DFT results

| Compound | Symmetry | Case | Method | Result |
|---|---|---|---|---|
| tetragonal RbCl2 | I4/mmm, tetragonal | lattice parameters set to CsCl2 values | rev-vdW-DF2 | computed Eg^dir 2.403 eV |
| trigonal In6PAs3Sb2 | P3m1, trigonal | - | r2SCAN+D4 | computed energy band gap 0.00 eV |